Simulation summary

formula & space group & system & functional & remark & formation energy [eV per atom] & experimental value \\
\hline
rhombohedral AlLaO$_{3}$ & R3m, #160 & - & MACE-MPA-0 (machine-learned potential) & - & -3.18 & AlLaO3 (perovskite, R-3c): formation enthalpy = -1801.6 kJ/mol (298 K) \\
monoclinic Zn$_{3}$S$_{2}$Se & Cm, #8 & - & MACE-MPA-0 (machine-learned potential) & - & -0.77 & - \\
tetragonal ordered Hf$_{0.5}$Zr$_{0.5}$O$_{2}$ & I4$_{1}$/a, #88 & - & PBE & - & -3.49 & - \\
tetragonal NbWGe$_{2}$Si$_{2}$ & P4mm, #99 & - & PBE & - & -0.23 & - \\
trigonal Sr$_{2}$SbNbTe$_{6}$ & P-3m1, #164 & - & PET-OMat-S (machine-learned potential) & - & -0.59 & - \\
trigonal TiMg$_{4}$SiO$_{8}$ & P3m1, #156 & - & TPSS & doubtful: it includes the strain energy of another functional's geometry & -2.85 & - \\
MoCo2 & Fd-3m & - & PBEsol & - & 0.00 & - \\
monoclinic AlB$_{2}$N$_{2}$P & Cm, #8 & - & PW91 & doubtful: it includes the strain energy of another functional's geometry & -0.66 & - \\
cubic BiNiCuAg & F-43m, #216 & - & PBEsol & - & 0.34 & - \\
ZrWO5 & Pmn21 & - & PBEsol & - & -2.66 & - \\
tetragonal LuLaMgO$_{4}$ & I4mm, #107 & - & r2SCAN+rVV10 & doubtful: it includes the strain energy of another functional's geometry & -3.48 & - \\
trigonal ZnSnMgO$_{3}$ & P3m1, #156 & - & PBEsol & - & -1.67 & - \\
SnZrS$_{4}$ & - & atomically thin sheet & optB88-vdW & doubtful: it includes the strain energy of another functional's geometry & -1.06 & - \\
Nb2S3Se & P3m1 & - & LDA & doubtful: it includes the strain energy of another functional's geometry & -1.15 & - \\
tetragonal NbYO$_{4}$ & P-4m2, #115 & - & PBEsol & - & -3.04 & - \\
trigonal Al$_{2}$CuCo & P3m1, #156 & - & MACE-MPA-0 (machine-learned potential) & - & -0.06 & - \\
Er2FeC4 & Ibam & - & PBE & - & -0.32 & - \\
rhombohedral ordered Sn$_{0.5}$Ge$_{0.5}$Pb$_{4}$ & R3m, #160 & - & rev-vdW-DF2 & - & 0.26 & - \\
HfZrGe2O8 & P-4m2 & - & SevenNet-l3i5 (machine-learned potential) & - & -2.28 & - \\
trigonal W$_{3}$Ti$_{2}$NbN$_{6}$ & P3m1, #156 & - & RPBE & - & -0.60 & - \\
hexagonal ordered Hf$_{0.5}$Ti$_{0.5}$N & P-6m2, #187 & - & PET-OMat-S (machine-learned potential) & - & -1.43 & - \\
monoclinic ordered In$_{0.75}$Ga$_{0.25}$N & Pm, #6 & - & PBE & - & -0.02 & - \\
monoclinic Ba$_{2}$As$_{2}$O$_{5}$ & P2$_{1}$/c, #14 & - & WC & doubtful: it includes the strain energy of another functional's geometry & -2.07 & - \\
SiSn & P2/c & - & optB88-vdW & doubtful: it includes the strain energy of another functional's geometry & 0.32 & - \\
C40 TaSi$_{2}$ & P6$_{4}$22, #181 & - & WC & - & -0.54 & formation enthalpy = -119.3 kJ/mol (298 K) \\
rhombohedral Al$_{3}$FeSc$_{2}$ & R-3m, #166 & - & PBE & - & -0.45 & - \\
HfSiC2 & R3m & - & r2SCAN & doubtful & -0.17 & - \\
monoclinic MoTi$_{2}$HfSi$_{8}$ & Pm, #6 & - & PBEsol & - & -0.54 & - \\
rhombohedral Re$_{3}$WS$_{4}$Te$_{4}$ & R3m, #160 & - & PBEsol & - & -0.45 & - \\
ilmenite-type TaLiO$_{3}$ & - & - & r2SCAN & doubtful: it includes the strain energy of another functional's geometry & -2.93 & TaLiO3 (hexagonal, R3c): formation enthalpy = -1419.2 kJ/mol (298 K) \\
trigonal Mg$_{2}$CdAs$_{2}$ & P-3m1, #164 & - & MACE-MPA-0+D3(BJ) (machine-learned potential) & - & -0.36 & - \\
rhombohedral Ca$_{3}$P$_{2}$O$_{8}$ & R-3m, #166 & - & r2SCAN & doubtful: it includes the strain energy of another functional's geometry & -3.17 & Ca3P2O8 (beta, R3c): formation enthalpy = -4120.8 kJ/mol (298.15 K) \\